Simulation summary

Within r²SCAN, TiW (#129) is found to have a shortest W–W distance of 2.70 Å and a minimum titanium–tungsten bond distance d_min of 2.75 Å.